First-principles data

DFT-r2SCAN run on silver lead bromide (AgPbBr3) (Pm, No. 6) (remark: without LO-TO splitting) finished: highest phonon wavenumber at q = 0 (without LO–TO splitting) = 152 cm-1
PET-OMat-S (machine-learned potential) run on vanadium copper carbide (V2CuC) (R-3m, No. 166) (remark: without LO-TO splitting) finished: highest phonon wavenumber at q = 0 (without LO–TO splitting) = 715 cm-1